formula & symmetry & functional & calculated minimum vertical band gap [eV] & lab value \\
\hline
AlInN$_{2}$ & P3m1, No. 156 & GW (G₀W₀@PBE) & 1.626 & Al0.5In0.5N (alloy, wurtzite, P63mc): optical gap 2.56 eV (film, sputtered on sapphire, degenerate n-type 10^20-10^21 cm-3, Burstein-Moss shifted) \\
4H-carborundum & - & SCAN & 3.769 & SiC (3C, F-43m): smallest direct gap 6.0 eV (298 K) \\
calcite calcium carbonate & - & DFT (PBEsol) & 5.097 & - \\
SrMgBr$_{4}$ & P4/mmm, No. 123 & hybrid DFT (HSE06) & 3.063 & - \\